{"formula": "Co₅Pd", "sg": "P4/mmm, #123", "case": "(1 1 0) surface plane, 3.6 Å thin film", "xc": "r2SCAN+SOC", "remark": "doubtful: it includes the strain energy of another functional's geometry", "specific surface energy [J m⁻²]": 2.16}
{"formula": "Mo₂Se₄Te₂Zr", "sg": "Cm, #8", "xc": "HSE06+D3(BJ)", "DOS near E_F (about ±0.2 eV) [states/eV per atom]": 0.355}
{"formula": "Pt4Ni8Al11Ga", "sg": "I4/mmm", "xc": "DFT (r2SCAN)", "DOS near E_F (about ±0.4 eV) [states/eV per atom]": 0.388}
{"formula": "FrK2H3", "sg": "P-3m1", "xc": "PET-MAD-S 1.6 (machine-learned potential)", "E_f [eV per atom]": -0.20}
{"formula": "AuSr₂", "sg": "I4/mcm, #140", "case": "neutral strontium antisite on the gold site (Sr(Au)), periodic cell with 24 atoms", "xc": "r2SCAN+D4", "DOS near E_F (about ±0.4 eV) [states/eV per atom]": 0.796}
{"formula": "Sc3CoIn", "sg": "P63/mmc", "xc": "DFT (r2SCAN)", "unit-cell parameter a [Å]": 6.890, "cell length c [Å]": 5.091, "ρ [g/cm³]": 4.897, "mean distance to the closest neighbouring atom [Å]": 2.605, "min. internuclear distance [Å]": 2.468}
{"formula": "AsMnNi₁₄", "sg": "P4/mmm, #123", "case": "neutral interstitial oxygen atom (Oᵢ), periodic cell with 32 atoms", "xc": "BEEF-vdW", "DOS near E_F (about ±0.4 eV) [states/eV per atom]": 1.348, "spin polarisation in the vicinity of the Fermi level [%]": -41.06, "net spin magnetisation per cell [μ_B]": 19.76, "maximum local spin moment [μ_B]": 3.348}
{"formula": "Au₆HfMg₅", "sg": "C2/m, #12", "case": "(1 0 0) surface plane, 7.0 Å thin film", "xc": "DFT (LDA)", "DOS near E_F (about ±0.2 eV) [states/eV per atom]": 0.458}
{"formula": "InPS₃Se", "sg": "P1, #1", "case": "oxygen on the sulfur site (O(S)) (site 2 of 3), 1-in-18 replacement", "xc": "hybrid DFT (HSE06)", "unit-cell parameter a [Å]": 5.848, "b lattice parameter [Å]": 5.896, "cell length c [Å]": 6.095, "⟨d_NN⟩ at the dopant site [Å]": 1.535, "change in average atomic volume [%]": -0.835}
{"formula": "Si₆VW₂", "sg": "C222, #21", "xc": "r2SCAN+SOC", "DOS near E_F (about ±0.4 eV) [states/eV per atom]": 0.263}
{"formula": "Al₂C₅Si₂Zr₂", "sg": "R-3m, #166", "case": "oxygen on the carbon site (O(C)) (4-fold site), 1-in-15 replacement", "xc": "DFT-PBEsol", "energy of substitution [eV]": -2.74}
{"formula": "AlC₃Ta₄", "sg": "P6₃/mmc, #194", "case": "silver on the aluminum site (Ag(Al)), Ag doping level: 16.7%", "xc": "hybrid DFT (HSE06)", "DOS near E_F (about ±0.4 eV) [states/eV per atom]": 0.210}